Crystal	Space group	Theory	Result	experimental value
manganese metatitanate-I	-	PBE0	cell parameter a 5.121 Å; unit-cell parameter c 14.294 Å	a = 5.155, c = 14.18 Å (pyrophanite, ilmenite type, 298 K, X-ray diffraction)
L12 PdCu3	Pm-3m	revPBE+D3	cell parameter a 3.628 Å	a = 3.662 Å (α', ordered Cu3Au type)